{"compound": "Si: silicon with 1 C and 2 In added, and 2 Si removed, structure e3ed51", "method": "PBEsol", "total energy change from the initial state [eV]": -0.90}